formula, space group, case, functional, remark, result
C14 Al₂Hf, -, "neutral vacancy on the Hf sublattice, simulation box of 36 atoms", PBE, "doubtful: the average over energy may be far from the value at the Fermi level itself, and can even change the other way", density of states within about 0.4 eV of the Fermi level 0.363 states/eV per atom
Mo3CP2, R32, "S substituting for C, 1 in 4", PBEsol, -, density of states within about 0.4 eV of the Fermi level 0.441 states/eV per atom
SnZr₂Hf₃, No. 25, "Na replacing Zr (site 3 of 3), on 1 of 8 sublattice sites", vdW-DF-cx, -, density of states within about 0.4 eV of the Fermi level 0.937 states/eV per atom
LaAl2Ge2, P-3m1, "neutral Ge interstitial, under -1.5% of biaxial strain in the (0001) plane, 45-atom cell", r2SCAN, -, density of states within about 0.4 eV of the Fermi level 0.352 states/eV per atom
Cs₄PBr, No. 166, -, LDA, -, density of states within about 0.4 eV of the Fermi level 0.273 states/eV per atom
Heusler FeCo2Ge, Fm-3m, "Mn substituting for Co, 1 in 16", SCAN, -, density of states within about 0.4 eV of the Fermi level 0.256 states/eV per atom; spin polarisation near the Fermi level 38.49 %; net spin moment of the cell 45.98 μB; largest spin moment on one atom 3.054 μB
filled skutterudite Ru₄LaP₁₂, -, "neutral Ru antisite on the P site, simulation box of 34 atoms", PBEsol, -, density of states within about 0.4 eV of the Fermi level 0.281 states/eV per atom
TlPd₂Li, No. 139, "Pb replacing Tl, on 1 of 8 sublattice sites", LAK, -, density of states within about 0.4 eV of the Fermi level 0.270 states/eV per atom
SnSi₅Ge₃C₃, No. 8, -, PBE+rVV10L, -, density of states within about 0.4 eV of the Fermi level 0.103 states/eV per atom
AlGa₂PSb₂, No. 156, "Pb replacing Al, on 1 of 4 sublattice sites", PBEsol, -, density of states within about 0.4 eV of the Fermi level 0.130 states/eV per atom
Ga₄Ti₅, No. 193, "neutral vacancy on the Ti sublattice (11-fold site), simulation box of 36 atoms", PBEsol, -, density of states within about 0.4 eV of the Fermi level 1.004 states/eV per atom
ZrMn4Al8, I4/mmm, -, LDA, -, density of states within about 0.4 eV of the Fermi level 0.676 states/eV per atom
Al₆NbHf, No. 12, -, PBE, -, density of states within about 0.4 eV of the Fermi level 0.274 states/eV per atom
Fe3CoNi8, Cmmm, "neutral Ni vacancy (site 2 of 3), 24-atom cell", r2SCAN, -, density of states within about 0.4 eV of the Fermi level 0.553 states/eV per atom; spin polarisation near the Fermi level -48.97 %; net spin moment of the cell 32.29 μB; largest spin moment on one atom 3.208 μB
TaWMo2Se8, Pmm2, "neutral Mo vacancy (site 2 of 2), 24-atom cell", rVV10, -, density of states within about 0.4 eV of the Fermi level 0.622 states/eV per atom
Si₂CGe, No. 160, "neutral Ge antisite on the C site, simulation box of 28 atoms", PBE, -, density of states within about 0.4 eV of the Fermi level 0.087 states/eV per atom